{"formula": "BaWO₃F₂", "sg": "Pmn2₁, No. 31", "xc": "HSE06", "volume [Å³/atom]": 16.9}